Computed values

With PBEsol, we obtain for Ga$_3$NAs$_2$ in P3m1 an elastic stiffness coefficient c$_{33}$ of 180.2 GPa, an elastic stiffness coefficient c$_{44}$ of 39.58 GPa, a ν$_H$ of 0.300, an empirical Vickers hardness estimate of 5.787 GPa, a longitudinal sound velocity v$_l$ (polycrystalline) of 4.936 km s⁻¹ and a transverse elastic wave velocity in the polycrystal of 2.639 km s⁻¹. With PBEsol, we obtain for SrGaGeH in P3m1 an elastic stiffness coefficient c$_{33}$ of 63.04 GPa, an elastic stiffness coefficient c$_{44}$ of 40.90 GPa, a ν$_H$ of 0.184, a longitudinal sound velocity v$_l$ (polycrystalline) of 4.583 km s⁻¹, a transverse elastic wave velocity in the polycrystal of 2.851 km s⁻¹ and a Debye characteristic temperature from elastic data of 352.0 K.